crystal  space group  method  shear modulus [GPa]  elastic modulus [GPa]
Ta3Ir4Al2Sb3  P-42m  r2SCAN+rVV10  79  207
orthorhombic ScNiGa2  Cmcm  r2SCAN  69  174